AM05 gives Cs2Na2HfSe4 (C222) an electron band mass of 0.44 m_e.
vdW-DF-C09 predicts that Bi2CN2O2 (P-3m1) has an electron band mass of 0.66 m_e.